Simulation summary

HgAlInS₂Se₂ in C2, #5, neutral In vacancy (V_In), 35-atom supercell, elemental reference states
functional: PET-OMat-S (machine-learned potential)
defect formation energy: 3.2 eV

1T-Sc₂CCl₂, ultrathin sheet, 1L nanosheet
functional: rVV10
IP: 6.1 eV

In₃Al₅Sb₈ in Pm, #6, substitutional Te on the Sb site (Te_Sb) (site 4 of 8), on 1 of 16 sublattice sites
functional: GGA-PBE
computed width of the largest electronic gap close to E_F: 0.293 eV
computed HOMO-LUMO gap: 0.000 eV

ScAlN₂ in P3m1, #156
functional: r2SCAN+rVV10
computed width of the largest electronic gap close to E_F: 3.545 eV
computed HOMO-LUMO gap: 3.545 eV